DFT results

Formula & Case & Theory & Ge–O(leaving group) Wiberg bond index & IAO charge on the central Ge atom [e] & Charge of the departing O atom in the intrinsic atomic orbital basis [e] \\
\hline
second intermediate in the aqueous cleavage of the Ge-O bond of Ge(OH)-OGeOH (a cluster model of GeO) by H$_2$O$_2$ (keeping its O-O bond) & 3 further explicit waters, etchant at 1 mol/L, associative path; at this point: adduct & ωB97M-V/SMD//B3LYP-D4 & 0.43 & 0.85 & -0.76 \\